DFT results

ClSeTa (space group Pmn21, no. 31) / vdW-DF-cx / magnetic moment per atom: 0.00 μB/atom
NaW3Si6 (sodium tungsten silicide) (space group P4/mmm, no. 123) / r²SCAN+rVV10 / heat of formation: -0.23 eV atom⁻¹
Sc3ZrCo2Ga2 intermetallic (space group Pn-3m, no. 224), (321) face / r2SCAN / surface energy per unit area: 1.76 J m⁻²
TiNbMn2Si2 (titanium niobium manganese silicide) (space group Pmn21, no. 31) / r2SCAN / magnetic moment per atom: 0.75 μB/atom
Cl3GeTl (space group P21/m, no. 11) / HSE06 / valence-band Nv*K* at the HSE06 level: 3.2 / HSE06 hole effective mass along the lightest direction: 1.02 m_e / HSE06 hole effective mass along the heaviest direction: 5.34 m_e / minimum same-k energy spacing between the topmost valence band and the next near the valence band maximum in HSE06: 0.00 eV / assured hole Fermi surface complexity factor (HSE06): 3.2 / assured hole DOS mass mdh calculated with the HSE06 hybrid functional: 3.77 m_e
B3AsO6 (space group C2) / r²SCAN+rVV10 / shear modulus: 42 GPa / E: 103 GPa
Cd2Be5Te7 (cadmium beryllium telluride) (space group I-4m2, no. 119), (100) face / r²SCAN+rVV10 / surface energy per unit area: 0.46 J m⁻²
Nb3Cu4Ag2 intermetallic (space group I4/mmm, no. 139) / r2SCAN / theoretical density: 9.18 g/cc / energy above the convex hull of competing phases: 81 meV atom⁻¹ / cohesive energy: 4.43 eV atom⁻¹ / DOS at EF: 0.44 per eV per atom